Calculated properties

We ran HSE06 on the H_i defect in hexagonal La2O3 (overall spin moment 0 μB when the defect charge is +1, 1 μB when it is 0) (remark: one charge is never the lowest (negative U); such values missed their lab check) and found that its relaxation energy (charge +1, from the geometry of charge 0) is 1.03 eV, its Huang Rhys factor (charge +1, from the geometry of charge 0) is 33, its effective phonon energy (charge +1, along the +1/0 configuration coordinate) is 26 meV and its effective phonon energy (charge 0, along the +1/0 configuration coordinate) is 24 meV. When Ru on Zr's site in monoclinic ZrO2 (space group P21/c) (net spin 1 μB at charge -3 and 0 μB at charge -4, in a metastable form at charge -4) is calculated with DD-r²SCAN (remark: one charge is never the lowest (negative U); it has rearranged away from the named sites; such values missed their lab check), the relaxation energy (charge -3, from the geometry of charge -4) is 0.96 eV, the Huang Rhys factor (charge -3, from the geometry of charge -4) is 35, the effective phonon energy (charge -3, along the -3/-4 configuration coordinate) is 21 meV, the relaxation energy (charge -4, from the geometry of charge -3) is 0.95 eV, the Huang Rhys factor (charge -4, from the geometry of charge -3) is 31 and the effective phonon energy (charge -4, along the -3/-4 configuration coordinate) is 25 meV. We ran r2SCAN on Mn on Ga's site next to a vacancy of Ga in wurtzite GaN (space group P63mc) (net spin 1 μB at charge +2 and 2 μB at charge +1) (remark: the spin is unsure; may be a broken-symmetry spin state; such values missed their lab check) and found that its relaxation energy (charge +2, from the geometry of charge +1) is 0.46 eV, its Huang Rhys factor (charge +2, from the geometry of charge +1) is 12, its effective phonon energy (charge +2, along the +2/+1 configuration coordinate) is 31 meV, its relaxation energy (charge +1, from the geometry of charge +2) is 0.44 eV, its Huang Rhys factor (charge +1, from the geometry of charge +2) is 11 and its effective phonon energy (charge +1, along the +2/+1 configuration coordinate) is 31 meV. We ran DD-r²SCAN on the W_Ga defect in monoclinic Ga2O3 (Ga site with O coordination number 6 and average bond distance 2.00 Å, supercell moment 1 μB for charge +2, 2 μB for charge +1) (remark: such values missed their lab check) and found that its relaxation energy (charge +2, from the geometry of charge +1) is 1.08 eV, its Huang Rhys factor (charge +2, from the geometry of charge +1) is 20, its effective phonon energy (charge +2, along the +2/+1 configuration coordinate) is 47 meV, its relaxation energy (charge +1, from the geometry of charge +2) is 1.09 eV, its Huang Rhys factor (charge +1, from the geometry of charge +2) is 21 and its effective phonon energy (charge +1, along the +2/+1 configuration coordinate) is 46 meV.